DFT-PBEsol predicts that substitutional Zr on the Ti site in NTi (25% Zr-doped) has a lattice parameter along the a axis of 4.316 Å, an average distance from the dopant site to its 6 nearest neighbors of 2.158 Å and a per-atom volume change ΔV/V0 of 8.035 %.